crystal; symmetry; system; theory; remark; result
the reaction SiF2N(CH3)2* → N(CH3)2* + SiF2* on Si-terminated IrSi(011) (axes b < a < c); -; -; RPBE//rev-vdW-DF2; not checked against measurements; reaction energy for separately adsorbed reactants and products 0.15 eV
Co_2 cluster on the clean TiN(100) surface; -; lowest-energy structure found, unreacted with the surface; r2SCAN+rVV10; "this method missed its lab check; the reference is hcp Co, though this method puts fcc lower"; energy per metal atom referenced to the bulk phase of the metal 2.01 eV
sapphire (Al2O3); -; Ru_Al, total magnetic moment 3 μB for q = +2 and 2 μB for q = +1; DD-r2SCAN; such barriers missed their lab check, and real ones can be far lower; "classical activation energy for hole capture at charge +1, from the CC diagram 0.36 eV; Marcus barrier for hole capture in charge state +1 0.32 eV"
amorphous SiO2 with 4.1 OH/nm²; -; "reaction [C6H5O3P]H* + MoCl5 → [C6H5O3P]MoCl4* + HCl at a full inhibitor layer of phenylphosphonic acid (bound by PhPO3H2 + OH* → PC6H6O3* + H2O; 3.4 per nm²), 1.45 nm² surface unit cell, gas-phase pressure of 10 Pa"; transition-state theory on rev-vdW-DF2//r2SCAN+rVV10; "not checked against measurements; a chelated product may be lower; from a constrained structure, not a true saddle; one patch of a glass that a learned potential made; the products lie above the transition state; the slab has a lower form; with estimated vibrations"; "base-10 logarithm of the per-site net rate in s⁻¹ at 250 °C, assuming no competing reactions -5.8; base-10 logarithm of the per-site net rate in s⁻¹ at 400 °C, assuming no competing reactions -4.2; base-10 logarithm of the per-site net rate in s⁻¹ at 550 °C, assuming no competing reactions -3.1"
gaseous WSCl3; -; name: trichlorosulfidotungsten; ωB97X-D3(BJ); -; "distance between the tungsten and sulfur atoms 2.085 angstrom; center-to-ligand d_min(W–Cl) 2.238 angstrom; max. central atom-ligand distance d(W-Cl) 2.250 angstrom; θ_min(Cl–W–Cl) 100 degrees; ∠(Cl–W–Cl)_max 112 degrees; smallest Cl–W–S bond angle 108 degrees"
nitrogen dangling bond with two N–Si back bonds near the interface between SiO2 and Si3N4; -; depth in a-Si3N4 = 2.9 Å, relative to interface 2; TASK; "one site in one model; the same calculation in HSE06 missed its lab check"; 0/-1 trap level above the valence band edge of amorphous Si3N4 0.69 eV
InP; -; Ag_In; r2SCAN+rVV10 with HSE06 band edges + a polaron self-interaction correction; "less sure for a partly filled d or f shell; may be too deep"; "charge-state transition level (2−/−) referenced to the VBM 0.86 eV; charge-state transition level (2−/−) under the CBM 0.55 eV"
amorphous In-Ga-Zn-O (In:Ga:Zn = 3:1:2); -; "Ga atom (bonded to 5 O; 2.38 Å from the defect) at an O vacancy (charge 0; the missing O was bonded to 2 In and 1 Ga; nearest metals In at 1.7 Å, In at 2.3 Å, Ga at 2.4 Å, Ga at 3.1 Å and Zn at 3.5 Å)"; r2SCAN meta-GGA; "not checked against measurements; a learned potential made the glass; it may ionize in a larger cell; with the core hole its sign may differ"; "initial-state chemical shift of the Ga 1s binding energy from its mean in the defect-free film 0.18 eV; change in the atom's initial-state Ga 1s binding energy on introducing the defect 0.32 eV"
tetragonal Ni12P5; -; -; rev-vdW-DF2; "not checked against measurements; has imaginary modes"; Δ_fH at T = 298 K, harmonic, referenced to Ni(s) + black P -0.476 eV atom⁻¹
cubic OsSi; Pm-3m; -; r2SCAN + spin-orbit coupling; not checked against measurements; ρλ at constant λ 22.3 ×10⁻¹⁶ Ω m²
free pair of neutral neon and antimony atoms; -; state: lowest found, energy reference: free atoms; scalar-relativistic LDA; not checked against measurements; "interatomic potential at 1.1 Å 54.46 eV; interatomic potential at 1.2 Å 34.20 eV; interatomic potential at 1.3 Å 21.79 eV; interatomic potential at 1.4 Å 14.14 eV; interatomic potential at 1.5 Å 9.375 eV; interatomic potential at 1.6 Å 6.377 eV"
breaking of the zinc–oxygen bond by aqueous HF2⁻ in the Zn(OH)(H2O)2–OIn(OH)2(H2O) cluster model of indium, gallium, zinc or tin oxide (for example IGZO or ITO); -; extra explicit waters: 3, etchant: 1 M, path: new group binds to the metal first; B3LYP-D4/C-PCM; "this method missed its lab check; the metal has fewer neighbors than in many solids, so may react far more easily than its film; the metal may hold too few waters; ωB97M-V's barriers on metals are below measured ones; forms with a further bridge, which can be much lower, were left out"; increase in Gibbs energy at 25 °C across the pair of points setting the barrier in ωB97M-V 37.2 kJ mol⁻¹